When PtCu5Al2 (Pbam) is calculated with r2SCAN, the electric field gradient Vzz at Pt is -10.3 ×10²¹ V/m² and the quadrupole asymmetry parameter for platinum is 0.91. When Ba6Pd3Au (P21/m) is calculated with r2SCAN, the electric field gradient Vzz at Au is -7.23 ×10²¹ V/m², the quadrupole asymmetry parameter for gold is 0.06, the magnitude of e²qQ/h at the Au site is 95.6 MHz and the Au NQR frequency ν_NQR (highest line) is 47.8 MHz. When tetragonal Ta2NbIr (P4_2/mmc, No. 131) is calculated with r2SCAN, the electric field gradient Vzz at Ir is 4.07 ×10²¹ V/m², the quadrupole asymmetry parameter for iridium is 0.73, the magnitude of e²qQ/h at the Ir site is 80.3 MHz and the Ir NQR frequency ν_NQR (highest line) is 43.6 MHz. When monoclinic La3IrGa (C2/m, No. 12) is calculated with r2SCAN, the electric field gradient Vzz at Ir is -7.29 ×10²¹ V/m², the quadrupole asymmetry parameter for iridium is 0.77, the magnitude of e²qQ/h at the Ir site is 144 MHz and the Ir NQR frequency ν_NQR (highest line) is 78.8 MHz. We ran r2SCAN on monoclinic La8PdAu2 (C2/m, No. 12) and found that its electric field gradient Vzz at Au is 22.6 ×10²¹ V/m² and its quadrupole asymmetry parameter for gold is 0.39. We ran r2SCAN on MgIrGe (P4/nmm) and found that its electric field gradient Vzz at Ir is 5.65 ×10²¹ V/m² and its quadrupole asymmetry parameter for iridium is 0.00. When orthorhombic IrF4 (Fdd2, No. 43) is calculated with r2SCAN, the electric field gradient Vzz at Ir is -29.1 ×10²¹ V/m², the quadrupole asymmetry parameter for iridium is 0.34, the magnitude of e²qQ/h at the Ir site is 574 MHz and the Ir NQR frequency ν_NQR (highest line) is 293 MHz. When Sc2RhPtIn4 (Amm2) is calculated with r2SCAN, the electric field gradient Vzz at Pt is 8.41 ×10²¹ V/m² and the quadrupole asymmetry parameter for platinum is 0.32.